[PBEsol] PbO2 (Pnma, orthorhombic), Nb substitutional on Pb, 1-in-8 replacement: energy of substitution = -6.7 eV
[HSE06] HgSr2P2 (Cmc21, orthorhombic), Sb substitutional on P (8-fold site), 1-in-12 replacement: energy of substitution = 0.2 eV
[r²SCAN-L] In2MnTi6 (P-62m, hexagonal), Hg substitutional on In, 1-in-6 replacement (remark: doubtful: it includes the strain energy of another functional's geometry): energy of substitution = 0.6 eV
[r2SCAN] Sn2AuCu4Ag (Amm2, orthorhombic), Zn substitutional on Ag, 1-in-4 replacement: energy of substitution = -0.2 eV
[LDA] SnSb2Te4 (R-3m, rhombohedral), Ge substitutional on Te (3-fold site), 1-in-16 replacement (remark: doubtful: it includes the strain energy of another functional's geometry): energy of substitution = 0.8 eV
[r2SCAN] ordered Mg0.5Cd0.5GeP2 (I-4, tetragonal), Zn substitutional on Cd, 1-in-5 replacement: energy of substitution = -0.3 eV
[r2SCAN] Nb2SrBa3O9 (P-3m1, trigonal), C substitutional on O (6-fold site), 1-in-18 replacement: energy of substitution = 8.2 eV
[WC] Sn4TaTi (I4/mcm, tetragonal), vanadium substitutional on Ta, 1-in-4 replacement (remark: doubtful: it includes the strain energy of another functional's geometry): energy of substitution = -0.1 eV
[PBEsol] Ba2UCuO6 (I4/m), F substituting for O (4-fold site), 1 in 18: energy of substitution = -1.1 eV
[rVV10] VTeSe4 (C2/m, monoclinic), Bi substitutional on Te, 1-in-6 replacement: energy of substitution = -0.5 eV
[WC] YPd5Si (P4/mmm), Au substituting for Pd (12-fold site), 1 in 20 (remark: doubtful: it includes the strain energy of another functional's geometry): energy of substitution = 0.3 eV
[PET-OMat-S (machine-learned potential)] In2GaAs2Sb (P-3m1), Al substituting for Ga, 1 in 4: energy of substitution = -0.4 eV